According to Boltzmann equation in r²SCAN, Ga1 In1 O5 Sn1 in P2/m, no. 10 has a relative coherence contribution to the lattice thermal conductivity at 300 K (BTE, r2SCAN) of 2.92 %, a ratio of maximum to minimum directional lattice thermal conductivity at 300 K from the Boltzmann transport equation with the r2SCAN functional of 3.41, a minimum over directions of the lattice thermal conductivity κ_l at 300 K from r2SCAN Boltzmann transport of 7.17 W/(m K), an average phonon broadening relative to mode frequency at 300 K from the BTE with the r2SCAN functional of 1.01 % and a Tr(κ_L)/3 (r2SCAN, T = 300 K) of 14.1 W/(m K).
At the a fit to the RPA's screening (on r²SCAN's bands) level, zinc blende CdS shows an inverse screening length μ of 1.23 Å⁻¹.
According to r²SCAN+rVV10, CaCu5-type SrPt5 has a bulk modulus K of 185 GPa.
At the r²SCAN+rVV10 level, the (121) surface of Br2 I2 Nb1 in Immm, no. 71 shows a γ_surf of 0.2 J/m2.
At the r²SCAN level, Ca4Ni3In16 in Pmm2 shows a volume per atom of 23 Å³/atom.
At the a photodiode's simulation (drift-diffusion, with HSE06's gap and AMSET on r²SCAN's bands) level, Ca3AlN3 in P21/c shows a photodiode 3 dB bandwidth of 4.87 GHz, a bandwidth-efficiency product (BEP) of 4.87 GHz, a saturation photocurrent density of 453.1 A/cm² and a QE at 193 nm of 100 %.
According to r²SCAN+rVV10, Be4 Cs1 P3 in P4/mmm, no. 123 has a net magnetic moment μ of 0.0 Bohr magnetons per atom.
According to phonons alone in r²SCAN, at 300 K, Ca2 Ge1 Pd2 in C2/c, no. 15 has an electron λ_mfp(300 K) of 3.95 nm and a ρ_ph(300 K) from r2SCAN with any SOC correction of 54.55 μΩ·cm.